First-principles data

HfWCN in #156, neutral hydrogen at an interstitial site, simulation box of 36 atoms
functional: DFT-r2SCAN
density of states within about 0.4 eV of the Fermi level: 0.323 states/eV per atom

CsTaTe3 in P63/mmc, Tl substituting for Cs, 1 in 6
functional: LAK
remark: doubtful: the cells may differ in a second way, such as a distortion that only some of them made, so their differences needn't come from the stated change
density of states within about 0.4 eV of the Fermi level: 0.309 states/eV per atom

Li2Mg3As2S in #123, neutral vacancy on the magnesium sublattice (6-fold site), simulation box of 32 atoms
functional: RPBE
density of states within about 0.4 eV of the Fermi level: 0.317 states/eV per atom

Sn2Si3C2Ge3 in #1, neutral vacancy on the silicon sublattice (site 2 of 3), simulation box of 30 atoms
functional: DFT-PBE
density of states within about 0.4 eV of the Fermi level: 0.239 states/eV per atom

simple cubic germanium, tin on a lattice site, 1 of 32 replaced
functional: LAK
density of states within about 0.4 eV of the Fermi level: 0.429 states/eV per atom

Zr2TiN3 in #139
functional: LAK
density of states within about 0.4 eV of the Fermi level: 0.384 states/eV per atom

Ta3CN2 in Ama2
functional: DFT-PBE
density of states within about 0.4 eV of the Fermi level: 0.225 states/eV per atom

CdI2-type titanium(IV) telluride, bismuth on the tellurium site, doped with 12.5% bismuth and biaxially strained by -1.6% in the (0001) plane
functional: DFT (LDA)
density of states within about 0.4 eV of the Fermi level: 0.543 states/eV per atom